Simulation summary

r2SCAN+rVV10 run on LaLuO2Te (space group P4/nmm), temperature: 300 finished: share of the heat-carrying phonons' scattering that is by four-phonon collisions at 300 K by the Boltzmann equation in r2SCAN = 10 %, free path beyond which half of the heat is carried at 300 K by the Boltzmann equation in r2SCAN = 7.7 nm
r2SCAN+rVV10 run on K4S2Te (space group R-3m), temperature: 300 finished: share of the heat-carrying phonons' scattering that is by four-phonon collisions at 300 K by the Boltzmann equation in r2SCAN = 14 %, free path beyond which half of the heat is carried at 300 K by the Boltzmann equation in r2SCAN = 22.1 nm